{"formula": "ZrOs (B2) phase at Os richness 0.1", "xc": "PBE (five facets)", "average surface energy [J/m²]": 1.62, "{100} facet fraction [%]": 29.0, "mean work function [eV]": 3.34}
{"formula": "S3TaTeTl3", "sg": "R3m", "xc": "r²SCAN+rVV10", "volume per atom [A^3/atom]": 30}
{"formula": "LaNi2Th", "sg": "Pmmn", "xc": "r²SCAN+rVV10", "calculated density [g/cm^3]": 9.28, "ΔE vs. competing phases [meV atom⁻¹]": -15, "cohesive energy per atom [eV atom⁻¹]": 5.46, "DOS at the Fermi level [per eV per atom]": 0.69}
{"formula": "beta-bismuth triborate", "case": "NSP calculation", "observed": "BiB3O6 (C2): density = 5.01 g/cm³", "xc": "r2SCAN", "calculated density [g/cm^3]": 5.17, "cohesive energy per atom [eV atom⁻¹]": 5.98}